Within r2SCAN+SOC, KAgPbF6 [P312, No. 149] is found to have an average electron effective mass of 0.93 m₀.
half-Heusler TaPtGa was studied in TASK, where its average electron effective mass equals 0.23 m₀.